At the MACE-MPA-0 (machine-learned potential) level, a sheet of BiScSTe2 (+1% biaxial strain in its plane) shows an elastic strain energy of 1.336 meV atom⁻¹ and an average in-plane stress σ$_{2D}$ (+ tensile, − compressive) of 0.709 N/m.

According to DFT-PBEsol, tetragonal TlAl$_2$CAs [P4mm] (+2% biaxial strain in the (001) plane) has an elastic strain energy of 6.036 meV atom⁻¹ and an average in-plane stress (tensile positive) of 2.388 GPa.